At the DFT-r2SCAN level, an O atom (neighbours Ga at 1.81 Å (which has 4 O), Zn at 1.95 Å (4 O), In at 2.06 Å (4 O); 2.67 Å from the defect) at an O vacancy (charge +1; the missing O was bonded to 2 In and 1 Zn; nearest metals In at 1.9 Å, In at 1.9 Å, Zn at 2.9 Å, Zn at 3.4 Å and Ga at 3.6 Å) in amorphous InGaZnO4 (remark: not checked against measurements; a learned potential made the glass; this form is never the stable one in HSE06) shows a ¹⁷O Fermi contact term of -41.9 MHz, a ¹⁷O hyperfine tensor eigenvalue closest to zero of -28.7 MHz, an intermediate-magnitude principal component of the oxygen-17 hyperfine interaction of -28.8 MHz and a largest-magnitude ¹⁷O A-tensor principal component of -68.3 MHz.